Computed values

Task: estimate the HSE06 result for Cu3NbSSe3 [R3m] (remark: doubtful: it includes the strain energy of another functional's geometry).
Answer: mixing energy relative to Cu3NbS4 and Cu3NbSe4 in the P-43m structure -1.830 meV/atom